Within HSEsol, SrMg7Cd8Te8Se8 in P1 is found to have a theoretical E_g^SOC of 1.63 eV, a mass density of 4.76 g/cm3 and a formation energy ΔE_cp relative to the most competing phases of 84 meV per atom.
Within HSE06 with spin-orbit coupling where it matters, at 300 K, orthorhombic CuCdAlTe3 in C222_1 (carriers: holes) is found to have a m*_DOS,h (HSE06) of 0.70 mₑ.
Pd7Au5 in P-4m2 was studied in r2SCAN, where its incompressibility equals 172 GPa.
tetragonal AgHg2GaS4 in I-42m was studied in r2SCAN, where its mass density equals 6.19 g/cm3, its formation energy ΔE_cp relative to the most competing phases equals 19 meV per atom and its atomization energy per atom equals 2.71 eV atom⁻¹.
Within r2SCAN, against HSE06's band edges, Pt_Al in rhombohedral ZnAlAsSe in R3m is found to have a donor depth below E_c of 1.68 eV, an acceptor charge transition level referenced to the VBM of 1.34 eV and an ionization energy of the deepest defect level, measured from the nearer band edge of 1.08 eV.
P_i in monoclinic Ag2In2SiS6 in Cc was studied in the study of a defect in DD-RSH-CAM (with r2SCAN's lattice and size correction), where its donor level below the CBM (DD-RSH-CAM) equals 1.54 eV, its defect acceptor ionization energy E_A − E_V from DD-RSH-CAM equals 1.77 eV and its deepest defect level from the nearest band edge (DD-RSH-CAM) equals 1.24 eV.
orthorhombic Li2Gd2Sb2Se9 in Pbam was studied in r2SCAN+rVV10 (remark: the magnetic order is undecided), where its maximum atomic magnetic moment μ_max equals 7.00 Bohr magnetons, its net magnetization equals 0.00 T and its energy of the lowest non-ferromagnetic order relative to the ferromagnetic state equals -2 meV per magnetic atom.
Within r2SCAN, the (11-20) surface of Ca4IrO6 in R-3c is found to have a r2SCAN energy change on adsorption of H2 without dissociation of -0.12 eV.
a monoclinic CdZn2Te3(010) slab in Cc was studied in the study of adsorption in HSE06 (starting from r2SCAN+rVV10's structures), where its adsorption energy E_ads of CO calculated with the HSE06 hybrid functional equals -0.17 eV.
triclinic IrP3O9 in P-1 was studied in r2SCAN, where its net magnetization equals 0.0 μB/atom.
trigonal SrBi2O6 in P-31m was studied in DD-RSH-CAM with spin-orbit coupling, where its theoretical DD-RSH-CAM E_g(min. direct) − E_g(fundamental) equals 0.16 eV.
V_O× in rhombohedral Sc6IrO12 in R-3 was studied in r2SCAN, where its net moment change per monovacancy (ΔM_vac) equals -2 Bohr magnetons.